Simulation summary

amorphous SiO₂ surface at a coverage of 4.1 OH per nm², N atom (in a molecule with no bond to the surface; bonded to 2 C and Si; accepting an H bond from O; one of 2 alike) of intact adsorbed SiMe2(NMe2)2, at a coverage of 0.69/nm²
functional: HSE06 ΔSCF on r2SCAN+rVV10 geometries
remark: its lab check passed, but had no case like this; one small patch, and a learned potential made the glass; the surface is metastable, as it has a lower form
N 1s BE (vs. E_vac of the adsorbate-free surface, one-point calibration to experiment): 404.72 eV